Calculated properties

compound & symmetry & system & theory & remark & result \\
\hline
amorphous HfO2 surface bearing 6.7 OH groups per nm² & - & reaction OH* + aniline → NHPh* + H2O, 1.19 nm² cell, gas at 10 Pa & transition-state theory on rev-vdW-DF2//r2SCAN+rVV10 & this method missed its lab check on sticking probabilities; one patch of a glass that a learned potential made & log10(r_net / s⁻¹) per site at 150 °C, competing reactions neglected -1.5; log10(r_net / s⁻¹) per site at 250 °C, competing reactions neglected -0.7; log10(r_net / s⁻¹) per site at 350 °C, competing reactions neglected -0.2; log10(r_net / s⁻¹) per site at 450 °C, competing reactions neglected 0.1 \\
bare Mo(110) following chlorine adsorption, 10.7 × 10¹⁴ cm⁻² Cl added & - & 0.84 nm² cell & RPBE//r2SCAN+rVV10 & r2SCAN+rVV10 missed its lab check on level shifts & electron work function 5.07 eV; change in work function from the unmodified surface 0.68 eV \\
H-terminated Si(100)-(2×1), one H per surface dimer atom & - & reaction Si-H* + butanal → Si-(butanal·H)*, 1.18 nm² cell, gas at 10 Pa & transition-state theory on rev-vdW-DF2//r2SCAN+rVV10 & this method missed its lab check on sticking probabilities & log10(r_net / s⁻¹) per site at 150 °C, competing reactions neglected -10.1; log10(r_net / s⁻¹) per site at 250 °C, competing reactions neglected -8.2; log10(r_net / s⁻¹) per site at 350 °C, competing reactions neglected -7.0; log10(r_net / s⁻¹) per site at 450 °C, competing reactions neglected -6.0 \\
gas-phase abstraction Cu(acac)2 + CH3 → Cu(CH3C(O)CHC(CH2)O)(acac) + CH4 & - & acac: acetylacetonate & PBE0-D3(BJ)//ωB97X-D3(BJ) & the same calculation in ωB97M-V missed its lab check on activation energies & H(TS) − H(separated reactants) at 298 K on the triplet (S = 1) surface 23.6 kJ/mol \\
Ga-As hydrolysis step in acidic wet etching of GaAs (modeled by the Ga(OH)2(H2O)-AsH2 cluster) with aqueous H3O⁺ & - & no further explicit waters, etchant at 1 mol/L, hydrolysis & PBE0-D3(BJ)/SMD//B3LYP-D4 & this method missed its lab check; the metal has fewer neighbors than in many solids, so may react far more easily than its film; the metal may hold too few waters; with so few waters the separated reactants lie too high, so the etchant seems too reactive; ωB97M-V's barriers on metals are below measured ones & Gibbs free energy barrier at 25 °C (largest rise from the reactants or any preceding minimum) 69.5 kJ/mol; per-bond log10 TST rate (rate in s⁻¹) for 1 M etchant at T = 25 °C 0.6 \\
fluorinated α-Al2O3(0001), with 15.3 F per nm² & - & ligand transfer F* + HCl → Cl* + HF, which hands Cl to a top Al atom (originally bonded to 3 O and 3 F), 1.37 nm² cell & transition-state theory on rev-vdW-DF2//r2SCAN+rVV10 & r2SCAN+rVV10 missed its lab check on barriers; a lower path may exist & lg(r/s⁻¹) per free surface site at 150 °C, starting from the gas at a pressure of 1 Torr -36.5; lg(r/s⁻¹) per free surface site at 250 °C, starting from the gas at a pressure of 1 Torr -29.0; lg(r/s⁻¹) per free surface site at 350 °C, starting from the gas at a pressure of 1 Torr -23.9 \\
gaseous Ru(CO)⁺ & - & quartet, cation of: carbonylruthenium & ωB97M-V//ωB97X-D3(BJ) & the doublet is spin-contaminated, so the true gap may differ much & ΔEel(quartet → doublet) 0.39 eV \\
interstitial O in amorphous In-Ga-Zn oxide (In:Ga:Zn = 1:1:4) & - & at a site where it rests at charge 0 as a peroxide ion, with O bonded to Ga at 1.87 Å, Zn at 2.01 Å, and O bonded to In at 2.10 Å, Ga at 2.16 Å, Fermi level at the conduction band minimum, against ½O2 & HSE06 (relaxed in HSE06) & a learned potential made the glass; not checked against measurements, and a related check on crystals missed; one site in one model; includes a lasting rearrangement of the glass & charged-state formation energy (q = 0) 1.26 eV; charged-state formation energy (q = -2) -1.97 eV \\
Zr2Zn & I4/mmm & r2SCAN structure & LAK + Boltzmann transport with a constant mean free path & the same calculation in r2SCAN missed its lab check; the lattice has imaginary phonons at 295 K in one or more functionals & apparent carrier density 1/(e·abs(⟨RH⟩)) at 295 K 1.98 ×10²² cm⁻³; carrier Hall mobility normalised to a mean free path of 1 nm at 295 K 2.40 cm² V⁻¹ s⁻¹ \\
amorphous InGaZnO4 (cooled at 270 K/ps) & - & Ga atom (bonded to 4 O at 1.80 to 1.88 Å), defect-free, quenched sample 5 & HSE06 on r2SCAN geometries & such values missed their lab check; a learned potential made the glass & gallium-71 quadrupolar coupling C_Q 14.6 MHz \\
clean (0001)-oriented ruthenium surface & - & one impact of a neutral 35 eV Ar atom, incident along the normal, aimed at a point 0.1 Å from the middle of the widest gap between the top atoms, on a line that passes 1.46 Å from Ru at the top and 1.58 Å from Ru at the top, slab at 0 K, depths below the host's highest atom, negative above it & r2SCAN molecular dynamics & one trajectory, not a mean & potential energy change at 1 fs -0.03 eV; potential energy change at 6 fs 0.01 eV; potential energy change at 11 fs 0.35 eV; potential energy change at 16.1 fs 1.77 eV; potential energy change at 21.3 fs 6.63 eV; potential energy change at 27.5 fs 18.43 eV \\
the reaction CH2CCHCCH2* → CH2CCHCCH* + H* on Al-terminated θ-CuAl2(001) & - & - & RPBE//rev-vdW-DF2 & not checked against measurements & reaction energy with each species adsorbed separately 0.68 eV \\
wurtzite AlN alloyed with Zn and Ti at 16.7% and 16.7% of the cation sites, respectively & - & stress-free, one quasi-random Al32Zn8Ti8N48 cell & hybrid DFT (HSE06) & - & static relative permittivity εr normal to c at constant strain 9.73; clamped static relative permittivity along the c axis 12.12 \\
Ruddlesden-Popper phase Sr5Ti4O13 & - & (001) film at 0% biaxial strain, space group Ccce, the ideal Ruddlesden-Popper cell's axes a ≤ b, single domain at 0 K and fixed strain & r2SCAN+rVV10 with PBEsol's Born charges and ε∞ & this method missed its lab check; functionals disagree on whether it's polar & average static dielectric constant 397; static dielectric constant perpendicular to the film 48.4; static dielectric constant along a 570; static dielectric tensor component εbb 570; zero-frequency relative permittivity for E ∥ c 48.4 \\
ferroelectric LiNbO3 & #161 & substitutional In impurity at the Nb site & hybrid DFT (HSE06) & the carriers may be the host's own; a charge may not be stable; a further charge may be stable & highest stable charge state 4 e \\
Pd3P & Pnma & r2SCAN structure, axes c < a < b & DFT (PBEsol) & - & Fermi velocity averaged over the Fermi surface 4.80 ×10⁵ m/s \\
clean GaAs(110) surface & - & reaction Mg (adatom) + Ga (top layer) → Mg (top layer) + Ga (adatom) (an adatom's exchange into the top layer), 1.35 nm² cell & rev-vdW-DF2//r2SCAN+rVV10 & not checked against measurements & energy change of the reaction 0.12 eV; reaction energy for forming the product at the most favourable site found -0.37 eV \\
wurtzite AlN & #186 & substitutional Zn impurity at the Al site, charge -1, no free-carrier scattering, 1e20 defects/cm³ & HSE06 (partly with r2SCAN force constants) + T-matrix and Boltzmann transport & the same calculation in r2SCAN missed its lab check on dopants that give free carriers; the defect's scattering is probably a little low & phonon thermal conductivity normal to the c-axis at 300 K 167 W/m·K; lattice thermal conductivity along the c axis at 300 K 163 W/m·K \\
GaSb & #216 & S_Sb at the (111) CTB, a rotation twin, charge +1 & DFT (r2SCAN) & not checked against measurements & dopant segregation energy at the site closest to the fault plane, taken from the side of the polar fault with the lower dopant energy, negative values meaning segregation is favored -0.010 eV \\
NH2 on Si-CH3-terminated α-cristobalite SiO2(101) (4.9 Si-CH3 per nm²) & - & coverage 0.61 per nm², intact & r2SCAN+rVV10 & not checked against measurements & binding energy to the surface (negative if bound) -0.29 eV \\
the reaction AlCl* → Al* + Cl* on Ni(111) & - & - & RPBE//rev-vdW-DF2 & this method puts whole depositions too far uphill & reaction energy with each species adsorbed separately 1.00 eV \\
B-doped wurtzite AlN with B on 12.5% of cation sites & - & stress-free, one quasi-random Al42B6N48 cell, single domain & DFT (PBEsol) & not checked against measurements & elastic modulus C11 401 GPa; elastic modulus C12 142 GPa; elastic modulus C13 114 GPa; elastic modulus C33 378 GPa; elastic modulus C44 119 GPa \\
isolated Sb⁰–Ir⁰ atom pair & - & lowest electronic state found, positive if the Ir end is positive & scalar-relativistic r2SCAN & - & electric dipole moment at an internuclear distance of 1.5 Å -0.86 D; electric dipole moment at an internuclear distance of 1.6 Å -0.69 D; electric dipole moment at an internuclear distance of 1.8 Å -0.69 D; electric dipole moment at an internuclear distance of 2 Å -0.84 D; electric dipole moment at an internuclear distance of 2.2 Å -0.95 D \\
CH3CCH2(ads) → CH2CCH2(ads) + H(ads) on the Co(0001) surface & - & - & optB88-vdW//rev-vdW-DF2 & the same calculation in rev-vdW-DF2 missed its lab check & intrinsic activation energy of the surface step, from the adsorbed reactant 0.61 eV \\